When B on Si's site next to Si on Hf's site in HfSiO4 in I41/amd (charge -1, Cs symmetry, local vibrational mode: the 3rd highest of 3, in a phonon gap) is calculated with HSE06 at r2SCAN's lattice (remark: its lab check passed, but had no case like this), the harmonic wavenumber (96-site cell, one k-point) is 807 cm-1.
When the reaction W((CH3)3CN)2(N(CH3)2)2(g) + 4 N2H4(g) → W(s) + 12 HCN(g) + 17 H2(g) is calculated with ωB97M(2) with measured sublimation enthalpies (remark: the same calculation in ωB97M-V missed its lab check), the reaction enthalpy at 298 K is 15.44 eV.
When B on Be's site next to F on O's site in wurtzite BeO in P63mc (in its lowest form at each charge) is calculated with HSE06 hybrid DFT (remark: not checked against measurements), the change in formation energy at a hydrostatic volume change of -1.5% (charge +1, Fermi level at the valence band top) is 63 meV, the change in formation energy at a hydrostatic volume change of +1.5% (charge +1, Fermi level at the valence band top) is -64 meV, the change in formation energy at -2% biaxial strain in the (001) plane (charge +1, Fermi level at the valence band top) is 208 meV, the change in formation energy at +2% biaxial strain in the (001) plane (charge +1, Fermi level at the valence band top) is -130 meV, the change in formation energy at -1% strain under uniaxial stress along [100] in the most favourable orientation (charge +1, Fermi level at the valence band top) is -30 meV and the change in formation energy at +1% strain under uniaxial stress along [100] in the most favourable orientation (charge +1, Fermi level at the valence band top) is -56 meV.
When B on Si's site next to N on O's site in α-quartz SiO2 in P3221 (in its lowest form at each charge) is calculated with r2SCAN meta-GGA (remark: not checked against measurements), the relaxation volume (charge +1, Fermi level at the valence band top) is -20.0 Å³ and the relaxation volume (charge +1, Fermi level at the conduction band bottom) is -5.1 Å³.
When B on Ga's site next to Li on Ga's site in wurtzite GaN in P63mc (net spin 0 μB at charge 0 and 1 μB at charge -1) is calculated with r2SCAN meta-GGA (remark: the same atoms are lower as another defect; the spin is unsure; one charge would lose its carrier to a band; one vibration describes it poorly; from an extrapolated curve; such values missed their lab check), the Huang Rhys factor (charge 0, from the geometry of charge -1) is 5.8 and the Huang Rhys factor (charge -1, from the geometry of charge 0) is 59.
We ran rev-vdW-DF2 on the band of the P-H stretch of PH2 bonded to Ge (2 modes per cell) at the reacting site after the step PH3(g) → PH2* + H* (at two bonded surface atoms (bare Ge and bare Ge)) on H-terminated Si(110) (apart from the reaction site) (cell area 1.3 nm²) (remark: not checked against measurements; the product may have lower forms) and found that its infrared intensity (per cell, field normal to the surface) is 0.3 km/mol.
When Be on B's site next to O on N's site in h-BN in P63/mmc (at the measured lattice, charge 0, atom: Be with 2 N at 1.53 Å and 1 O at 1.58 Å, part of the defect) is calculated with PBEsol ΔSCF on r2SCAN geometries (remark: such values missed their lab check, which had only other elements), the core-level Be 1s binding-energy shift (relative to Be on B's site at charge -1) is 2.40 eV.
When a cell of 16 CaO formula units in the NaCl structure with 4 Sr substituting for Ca (one quasi-random cell, stress-free, space group Fmm2) is calculated with DFT (PBEsol) (remark: not checked against measurements), the lowest zone-center optical phonon (32-atom cell, no LO-TO splitting) is 127 cm-1 and the highest zone-center optical phonon (32-atom cell, no LO-TO splitting) is 490 cm-1.
We ran HSE06 on r2SCAN geometries on a Ga atom (bonded to 5 O; 3.62 Å from the defect) at an O vacancy holding two H (charge 0; as two H on metals; the missing O was bonded to 3 Ga; nearest metals Ga at 2.0 Å, Ga at 2.1 Å, Ga at 2.5 Å, Ga at 3.4 Å and In at 3.5 Å) in amorphous ternary oxide containing indium and gallium in a mole ratio of 1 to 5 (remark: such values missed their lab check; a learned potential made the glass) and found that its quadrupole coupling C_Q of ⁷¹Ga is 14.0 MHz.
When the reaction Sc(Me-amd)Cp2(g) + Al(N(CH3)2)3(g) → ScAl(s) + 15/2 C2H2(g) + 5 HCN(g) + 17/2 H2(g) (Me-amd: N,N'-dimethylacetamidinate) is calculated with ωB97M-V with measured sublimation enthalpies and rev-vdW-DF2's formation energy of the solid (remark: this method missed its lab check), the reaction enthalpy at 298 K is 28.06 eV.
When the complex formed by the hydrogen interstitial and gallium incorporated on the tin sublattice in rutile SnO2 in P42/mnm (charge 0, Cs symmetry, local vibrational mode: the 2nd highest of 4, a bend or wag of H across its bond to O) is calculated with r2SCAN meta-GGA, the share of the mode's kinetic energy (on the defect's H) is 0.96 and the angle of the motion from the c axis (for the defect's H) is 90 degrees.
When a metal with a share of the trapped electrons at interstitial H (charge -1; with two electrons trapped on metals) in amorphous ternary oxide containing indium and gallium in a mole ratio of 1 to 1 is calculated with LAK ΔSCF on r2SCAN geometries (remark: not checked against measurements; a learned potential made the glass; without the cell's charged background, about 0.2 eV higher per unit of positive charge; some sites may ionize in a larger cell; some sites aren't minima in HSE06; most sites include a lasting rearrangement of the glass; most sites are probably less stable than at charge +1), the core-level In 3d binding-energy shift (relative to its element's mean in the defect-free film, mean over 47 sites where that is In) is -0.45 eV, the core-level In 3d binding-energy shift (relative to its element's mean in the defect-free film, lowest of 47 sites where that is In) is -1.04 eV, the core-level In 3d binding-energy shift (relative to its element's mean in the defect-free film, highest of 47 sites where that is In) is 0.03 eV, the core-level In 3d binding-energy shift (relative to its element's mean in the defect-free film, mean over the 8 sites where it's bonded to 3 O) is -0.62 eV, the core-level In 3d binding-energy shift (relative to its element's mean in the defect-free film, mean over the 26 sites where it's bonded to 4 O) is -0.39 eV and the core-level In 3d binding-energy shift (relative to its element's mean in the defect-free film, mean over the 11 sites where it's bonded to 5 O) is -0.44 eV.
We ran HSE06 ΔSCF on r2SCAN geometries on a Zn atom (neighbours O at 1.88, 1.91, 2.03 and 2.17 Å; nearest metal In at 3.05 Å; 3.6 Å from the defect) at an O vacancy (charge +2; the missing O was bonded to 3 In; nearest metals In at 2.1 Å, In at 2.5 Å, In at 2.8 Å, Zn at 3.0 Å and Zn at 3.3 Å) in amorphous ternary oxide containing indium and zinc in a mole ratio of 2 to 1 (remark: not checked against measurements; a learned potential made the glass; includes a lasting rearrangement of the glass; without the cell's charged background, about 0.2 eV higher per unit of positive charge) and found that its core-level Zn 2p binding-energy shift (relative to its element's mean in the defect-free film) is 0.09 eV.
We ran rev-vdW-DF2//r2SCAN+rVV10 on the reaction 1/2 O2(g) → O(surface) on initially clean Ag(111) after adsorption of 27.8 O atoms per nm² (0.86 nm² surface cell) (remark: r2SCAN+rVV10 missed its lab check; a rebuilt layer, which a real surface needn't reach; the slab may be too thin) and found that its mean reaction energy (from zero up to this coverage) is -0.32 eV and its mean reaction energy (from 20.9 per nm² up to this coverage) is -0.13 eV.
When layered hexagonal (held flat) AlN with Be on 4.17% of the cation sites and Zr on 4.17% of the cation sites (stress-free, one quasi-random Al44Be2Zr2N48 cell) is calculated with DFT (PBEsol) (remark: not checked against measurements), the lattice constant a is 3.307 Å and the lattice constant c is 4.186 Å.
We ran DD-RSH-CAM on palladium incorporated on the cadmium sublattice in wurtzite CdSe in P63mc (remark: spin-orbit coupling matters here, and is left out; less sure for a partly filled d or f shell) and found that its transition level above valence band (+1/0) is 0.37 eV, its transition level below conduction band (+1/0) is 1.74 eV, its transition level above valence band (0/-1) is 1.39 eV and its transition level below conduction band (0/-1) is 0.71 eV.
We ran r2SCAN meta-GGA on an extra Ir atom in amorphous CaMgSi2O6 (charge +3, Fermi level at mid-gap, mean over cells' lowest sites) (remark: not checked against measurements; a learned potential made the glass) and found that its solution energy (against bulk Ir) is 5.07 eV and its solution energy (against a free Ir atom) is -2.04 eV.
When Mn at the Mo/TaN coincidence phase boundary, (110) plane of Mo against the N-terminated (0001) plane of WC-type TaN (solute at an Mo site, 3.1 Å from the interface plane, 1.05 nm² of interface per solute atom, matching 15:14 surface unit cells, rotated 0.4°, TaN at 1.4% and -0.7% strain) is calculated with r2SCAN meta-GGA (remark: not checked against measurements; an idealized interface, with no sites tried inside the TaN), the segregation energy from a substitutional site in bulk Mo (negative if bound) is -0.14 eV.
We ran optB88-vdW//rev-vdW-DF2 on the splitting of surface-bound N2H4 into surface-bound NH2NH and H on the rhodium (111) surface already carrying 1.9 cyclopentadienyl ligands per square nanometer (surface cell area 1.57 nm²) (remark: the same calculation in rev-vdW-DF2 missed its lab check on clean surfaces' barriers; any barrier to entering the layer is left out) and found that its energy of the transition state relative to the gas-phase reactant is -0.36 eV.
When cobalt incorporated on the tantalum sublattice in B-Ta2O5 is calculated with DD-RSH-CAM, the distance from the Co atom to its nearest neighbour, O (charge -1) is 1.88 Å, the displacement of the Co atom from the lattice site (charge -1) is 0.14 Å, the distance from the Co atom to its nearest neighbour, O (charge -2) is 1.81 Å, the displacement of the Co atom from the lattice site (charge -2) is 0.08 Å, the distance from the Co atom to its nearest neighbour, O (charge -3) is 1.99 Å and the displacement of the Co atom from the lattice site (charge -3) is 0.09 Å.
We ran r2SCAN meta-GGA on Mn migration by the interstitial mechanism in zinc-blende GaAs in F-43m (path: the lowest for long-range travel, charge +1) (remark: a rival form or path lies close; this method missed its lab check) and found that its migration volume (positive if pressure raises the barrier) is 2.3 Å³, its slope of the migration barrier with tensile biaxial strain in the (001) plane (minimum over orientations) is -18 meV/%, its slope of the migration barrier with tensile biaxial strain in the (001) plane (maximum over orientations) is 0 meV/%, its slope of the migration barrier with tensile strain under uniaxial stress along [110] (minimum over orientations) is -24 meV/% and its slope of the migration barrier with tensile strain under uniaxial stress along [110] (maximum over orientations) is 23 meV/%.
When aluminum incorporated on the carbon sublattice in 4H-SiC (4H, hexagonal C site, q=+4, 1 unpaired e⁻, Al in a vacancy–interstitial-like position, 1·10²⁰ defects per cm³, free-carrier scattering neglected) is calculated with PBEsol (partly with r2SCAN force constants) + T-matrix and Boltzmann transport (remark: the same calculation in r2SCAN missed its lab check on dopants that give free carriers; leaves out scattering by the defect's spin or reorientation; rough, as its electronic state depends on the k-points; sensitive to a small gap between the defect's levels), the mean phonon-defect scattering rate from the mass change alone (2 THz) is 0.024 ns⁻¹, the mean phonon-defect scattering rate from the mass change alone (3 THz) is 0.13 ns⁻¹, the mean phonon-defect scattering rate from the mass change alone (4 THz) is 0.45 ns⁻¹, the mean phonon-defect scattering rate from the mass change alone (6 THz) is 3.3 ns⁻¹, the mean phonon-defect scattering rate from the mass change alone (8 THz) is 18 ns⁻¹ and the mean phonon-defect scattering rate from the mass change alone (12 THz) is 9.8 ns⁻¹.
We ran r2SCAN+rVV10 on the reaction 1/2 O2(g) → O(surface) on restructured C54 TiSi2(001) with 5.1 O nm⁻² adsorbed on the initially bare surface (1.57 nm² surface cell) (remark: not checked against measurements; a rebuilt layer, which a real surface needn't reach) and found that its mean reaction energy (from zero up to this coverage) is -4.23 eV and its mean reaction energy (from 3.8 per nm² up to this coverage) is -4.16 eV.
We ran r2SCAN meta-GGA on a Zn atom (bonded to 3 O; 3.97 Å from the defect) at an O vacancy with one H 4.1 Å away (charge +1; as H on metal; the missing O was bonded to 2 Ga and 1 Zn; the metals nearest to the vacant site are Zn at 2.0 Å, Ga at 2.5 Å, Ga at 3.3 Å, In at 3.6 Å and In at 3.7 Å) in InGaZnO4 in a low-density amorphous state at 4.75 g/cm³ (remark: such values missed their lab check; a learned potential made the glass; includes a lasting rearrangement of the glass) and found that its quadrupole coupling C_Q of ⁶⁷Zn is 49.3 MHz and its field-gradient asymmetry η is 0.30.
When interstitial Sb in amorphous WSi2 (starting positions at the largest voids, after relaxation, mean over sites) is calculated with PBEsol on r2SCAN geometries (remark: the same calculation in r2SCAN missed its lab check; a learned potential made the glass; other atoms move most in some hops; some hops don't start from their lowest state; single hops understate the barrier to diffusion), the barrier of the easiest single hop is 1.14 eV and the solution energy at the easiest hop's saddle (against bulk Sb) is 2.40 eV.
We ran r2SCAN meta-GGA on scandium incorporated on the cerium sublattice in ceria (CeO2) (total magnetic moment 3 μB for q = +2 and 2 μB for q = +1) (remark: the same atoms are lower as another defect; the carrier changes its orbital on the way; from an extrapolated curve; such barriers missed their lab check, and real ones can be far lower) and found that its Marcus capture barrier (electron capture at charge +2) is 0.48 eV, its classical capture barrier from the configuration-coordinate curves (hole capture at charge +1) is 0.18 eV and its Marcus capture barrier (hole capture at charge +1) is 0.19 eV.
When an ordered monolayer of the thiol C10H5F17S (R-SH → RS* + ½ H2, R = 1H,1H,2H,2H-perfluorodecyl) on bare Pt(111) (3.75 molecules per nm², 1 per cell) is calculated with optB88-vdW on rev-vdW-DF2 geometries (remark: this kind of calculation missed its lab check; such changes were mostly too negative; noisy by about 0.05 eV), the change in work function on coating is -0.42 eV.
We ran r2SCAN+rVV10//rev-vdW-DF2 on solid Y(C13H28N3)(C5H5)2 (C13H28N3 has SMILES CC(C)N=C([N-]C(C)C)N(C(C)C)C(C)C) (molecular crystal, space group P21/c, Z = 4 in the primitive cell) (remark: the same calculation in rev-vdW-DF2 missed its lab check on differences between like compounds) and found that its static sublimation energy (no vibrations) is 147.2 kJ/mol and its sublimation enthalpy at 298 K (estimated as the static energy minus 2RT) is 142.2 kJ/mol.
We ran r2SCAN meta-GGA on vacancy-assisted yttrium migration in ZrSi2 in Cmcm (on Zr's site, paired with a Zr vacancy, axes c < a < b) (remark: not checked against measurements; activation energies built on it missed their lab check) and found that its migration barrier (within the (010) plane) is 4.95 eV, its upper bound on the migration barrier (in all three dimensions) is 5.61 eV and its top of the highest hop in which the guest moves (above the lowest guest-vacancy pair) is 4.95 eV.
We ran harmonic transition-state theory on RPBE//rev-vdW-DF2 on SiHCl3(ad) → SiHCl2(ad) + Cl(ad) on Ni/Si-terminated NiSi(111) precovered with 7.8 × 10¹⁴ Ni atoms/cm² (surface cell area 1.16 nm²) (remark: an adsorbed state may be short-lived; only an estimate, as no saddle converged) and found that its log10 of the backward rate constant in s⁻¹ (300 °C, per site at unit coverages) is 0.8.
When polar orthorhombic (Pca21) ZrO2 with Ca on 3.12% of the cation sites and W on 3.12% of the cation sites (stress-free, one quasi-random Zr30CaWO64 cell) is calculated with DFT-LDA, the mean static permittivity (at fixed strain) is 25.1, the static permittivity along the long axis a (at fixed strain) is 21.8, the static permittivity along b (at fixed strain) is 27.2 and the static permittivity along the polar axis c (at fixed strain) is 26.3.
When calcium incorporated on the germanium sublattice in zinc-blende GeSi in F-43m (ordered model, q = -2, Ca relaxed off-site) is calculated with HSE06 (partly with r2SCAN force constants) + T-matrix (remark: not checked against measurements; from a small supercell, whose images affect the defect strongly; the real, disordered material conducts heat much less well), the lowest resonant phonon-scattering frequency (sharp or broad, from the scattering phase shifts) is 1.9 THz.